crystal, symmetry, system, method, result
(101) Au2 Sc1 surface, I4/mmm, terminated by Au over Sc, DFT (r2SCAN), work function 4.66 eV
(011) τ7-Fe₂Al₃Si₃ surface, -, terminated by Si over Si and Fe₃Al₄Si, DFT (r2SCAN), outer atoms move out from slab middle (Si) -0.12 Å
Sb1 Si1 Te3, R3̄, I substitutional on Te, r2SCAN+rVV10 with HSE06 band edges, unpaired electrons (charge +1) 0.00; unpaired electrons (charge 0) 1; unpaired electrons (charge -1) 0.00
K2AgAs3Se6, P21/c, "K vacancy, site 4e at 0.08 0.12 0.24, in the growth that favours it most", r2SCAN+rVV10 with HSE06 band edges, formation energy with Fermi level in mid gap 0.39 eV